HSE06 run on β-Si3N4 (P63/m, hexagonal), vacant silicon site, net magnetization 0 μB (q = -2), 1 μB (q = -3) (remark: a lower electronic state was found; such values missed their lab check) finished: relaxation energy (charge -2, from the geometry of charge -3) = 2.31 eV, relaxation energy (charge -3, from the geometry of charge -2) = 3.06 eV